Simulation summary

Crystal	Space group	Method	Remark	Alloy formation enthalpy from the P42/mmc parent compounds CuO and MnO [meV per atom]
MnCuO2	I4122	SevenNet-l3i5 (machine-learned potential)	doubtful: the cell and its end members may not have kept one structure	-61.09